Computed values

r²SCAN run on LiIn in #227 finished: net moment = 0.0 μB/atom
r2SCANh run on Nb₁₂O₂₉ in #12 finished: density = 4.58 g/cm³, energy above competing phases = -3 meV/atom